Computed values

According to r²SCAN, orthorhombic Ac₄AsTe₃ in Cmmm has a G of 28 GPa and an elastic modulus of 72 GPa.

According to r²SCAN, Fe4CoSiB2 in I4/mcm has a G of 110 GPa and an elastic modulus of 281 GPa.

At the r²SCAN level, cubic MgNbFe₄ in F4̄3m shows a G of 88 GPa and an elastic modulus of 219 GPa.

According to r²SCAN, Zr3PdC in Cmcm has a G of 69 GPa and an elastic modulus of 179 GPa.

According to r²SCAN, orthorhombic UCoNi in Imma has a G of 59 GPa and an elastic modulus of 156 GPa.

According to r²SCAN, tetragonal BaLa₂PtO₅ in P4/mbm has a G of 50 GPa and an elastic modulus of 133 GPa.

At the r²SCAN level, zincblende GeC shows a G of 162 GPa and an elastic modulus of 378 GPa.

At the r²SCAN level, monoclinic CaCu₂Sn₂ in C2/m shows a G of 31 GPa and an elastic modulus of 82 GPa.

At the r²SCAN level, cubic NaYOsH₆ in F4̄3m shows a G of 48 GPa and an elastic modulus of 119 GPa.

According to r²SCAN, antifluorite Mg₂C has a G of 89 GPa and an elastic modulus of 205 GPa.

According to r2SCAN+rVV10, tetragonal LiZrSb in P4/nmm has a G of 44 GPa and an elastic modulus of 111 GPa.

At the r²SCAN level, hexagonal GdNi₂Al in P6₃/mmc shows a G of 45 GPa and an elastic modulus of 117 GPa.

At the r²SCAN level, orthorhombic Y₃Si₅ in Fdd2 shows a G of 61 GPa and an elastic modulus of 148 GPa.

According to r²SCAN, cubic Dy₂Rh₆B in Fm3̄m has a G of 88 GPa and an elastic modulus of 228 GPa.

According to r²SCAN, BaSr2PbF8 in R-3m has a G of 29 GPa and an elastic modulus of 76 GPa.

According to r²SCAN, monoclinic TlWCl₆ in Cm has a G of 4 GPa and an elastic modulus of 10 GPa.

At the r2SCAN+rVV10 level, B2 ScPt shows a G of 46 GPa and an elastic modulus of 126 GPa.

At the r²SCAN level, NbPd6Ag in Cmmm shows a G of 63 GPa and an elastic modulus of 169 GPa.

At the r2SCAN+rVV10 level, La2Sc3Ga4 in P21/c shows a G of 38 GPa and an elastic modulus of 96 GPa.

At the r2SCAN+rVV10 level, monoclinic AgCuGa₂Te₂Se₂ in C2 shows a G of 22 GPa and an elastic modulus of 59 GPa.

According to r²SCAN, orthorhombic CaV₃O₅ in Cmcm has a G of 87 GPa and an elastic modulus of 225 GPa.

According to r2SCAN+rVV10, Li4Ba3Si8 in C2/m has a G of 36 GPa and an elastic modulus of 85 GPa.

At the r²SCAN level, kukharenkoite-(La) (Ba₂La(CO₃)₃F) shows a G of 33 GPa and an elastic modulus of 85 GPa.

At the r2SCAN+rVV10 level, monoclinic CaTe₂O₅ in P2₁/c shows a G of 20 GPa and an elastic modulus of 50 GPa.